DFT results

Q: What does r²SCAN give for Zn2SnS4 in I-42m?
A: The bulk modulus is 42 GPa.

Task: estimate the r²SCAN result for Hf3GeN in Cmcm.
Answer: bulk modulus 181 GPa

Q: What does r²SCAN give for Cd2PI in Pna2_1?
A: The bulk modulus is 32 GPa.

Q: What does r2SCAN+U give for Cu13Mg3Co4Pt3Rh3O26 in R3?
A: The bulk modulus is 171 GPa.

Task: estimate the r2SCAN+U result for Ca3YbVO5 in Cm.
Answer: bulk modulus 129 GPa

Q: What does r²SCAN give for Sr2Ni5Ge3 in R-3m?
A: The bulk modulus is 90 GPa.

Q: What does r²SCAN give for rhombohedral Lu6MoO12 in R-3?
A: The bulk modulus is 167 GPa.

Task: estimate the r²SCAN result for Hf3Ti2NbN6 in C2/m.
Answer: bulk modulus 281 GPa

Q: What does r²SCAN give for ScNb3O6 in P6_322?
A: The bulk modulus is 173 GPa.

Q: What does r²SCAN give for La2NiGe6 in Cmce?
A: The bulk modulus is 87 GPa.

Q: What does r²SCAN give for Zn2AlO2N in Cmc21?
A: The bulk modulus is 164 GPa.

Q: What does r²SCAN give for Ti4Fe5Sb4 in P-43m?
A: The bulk modulus is 122 GPa.